Simulation summary

InGaZnO4 (amorphous), O atom (bonded to 2 Ga and 1 Zn; 3.18 Å from the defect) at an O vacancy with one H 4.0 Å away (charge -1; as H on metal; the missing O was bonded to 1 In, 1 Ga and 1 Zn; the metals nearest to the vacant site are Ga at 1.4 Å, In at 1.7 Å, Zn at 2.2 Å, Zn at 3.3 Å and In at 3.5 Å)
functional: LAK on r²SCAN geometries
remark: such values missed their lab check; a learned potential made the glass; metals trap two of the electrons, and in HSE06 such forms are almost never as stable as charge +1
¹⁷O quadrupolar coupling constant C_Q: 3.71 MHz

Ga-Zn-O in the amorphous phase (Ga:Zn at. ratio 5:1), O atom (bonded to 3 Ga at 1.87 to 2.07 Å), melt-quench model no. 6, without defects
functional: r²SCAN with semicore states
remark: such values missed their lab check; a learned potential made the glass
¹⁷O quadrupolar coupling constant C_Q: 3.93 MHz

In-Ga-O in the amorphous phase (In:Ga at. ratio 3:1), O atom (bonded to 4 In; 3.06 Å from the defect) at interstitial H (charge -1; as H on metal; nearest metals In at 1.8 Å, Ga at 2.1 Å, In at 2.7 Å, In at 2.9 Å and In at 3.3 Å)
functional: r²SCAN
remark: such values missed their lab check; a learned potential made the glass; usually not the lowest form at this charge
¹⁷O quadrupolar coupling constant C_Q: -1.51 MHz
η (EFG): 0.62

amorphous multicomponent oxide with In, Ga and Zn cations in a mole ratio of 1:1:2, O atom (bonded to 2 In and 2 Zn; 2.83 Å from the defect) at an O vacancy holding one H (charge -1; as H on metal; the missing O was bonded to 1 Ga and 2 Zn; nearest metals Zn at 1.6 Å, Ga at 1.7 Å, Zn at 2.1 Å, Zn at 3.2 Å and Ga at 3.3 Å)
functional: LAK on r²SCAN geometries
remark: such values missed their lab check; a learned potential made the glass; it may ionize in a larger cell; metals trap two of the electrons, and in HSE06 such forms are almost never as stable as charge +1
¹⁷O quadrupolar coupling constant C_Q: -3.12 MHz

amorphous multicomponent oxide with In, Ga and Zn cations in a mole ratio of 3:2:1, O atom (bonded to 2 In and 1 Ga; 3.12 Å from the defect) at an O vacancy holding one H (charge +1; as H on metal; the missing O was bonded to 2 In, 1 Ga and 1 Zn; nearest metals Ga at 1.9 Å, Zn at 2.1 Å, In at 2.3 Å, In at 2.7 Å and In at 3.2 Å)
functional: HSE06 on r²SCAN geometries
remark: such values missed their lab check; a learned potential made the glass
¹⁷O quadrupolar coupling constant C_Q: 4.58 MHz

amorphous multicomponent oxide with In, Ga and Zn cations in a mole ratio of 1:2:1, O atom (bonded to 1 In and 2 Ga; 3.13 Å from the defect) at an O vacancy (charge +2; the missing O was bonded to 1 In, 1 Ga and 1 Zn; nearest metals Zn at 2.4 Å, Ga at 2.8 Å, In at 2.9 Å, Ga at 3.1 Å and Ga at 3.2 Å)
functional: HSE06 on r²SCAN geometries
remark: such values missed their lab check; a learned potential made the glass
¹⁷O quadrupolar coupling constant C_Q: 6.56 MHz

amorphous In-Zn oxide (In:Zn = 1:5), O atom (bonded to 4 Zn; 3.46 Å from the defect) at an O vacancy holding two H (charge +2; as one H on metal and a hydroxyl; the missing O was bonded to 4 Zn; nearest metals Zn at 1.7 Å, Zn at 2.0 Å, Zn at 2.2 Å, Zn at 2.6 Å and In at 3.1 Å)
functional: r²SCAN
remark: such values missed their lab check; a learned potential made the glass; includes a lasting rearrangement of the glass
¹⁷O quadrupolar coupling constant C_Q: -1.18 MHz
η (EFG): 0.49

amorphous In-Ga-Zn oxide (In:Ga:Zn = 4:1:1), O atom (bonded to 3 In; 3.45 Å from the defect) at interstitial H (charge -1; as a hydroxyl; nearest metals In at 2.6 Å, In at 2.7 Å, In at 2.8 Å, Zn at 3.2 Å and In at 3.2 Å)
functional: HSE06 on r²SCAN geometries
remark: such values missed their lab check; a learned potential made the glass; it may ionize in a larger cell; metals trap two of the electrons, and in HSE06 such forms are almost never as stable as charge +1
¹⁷O quadrupolar coupling constant C_Q: 5.28 MHz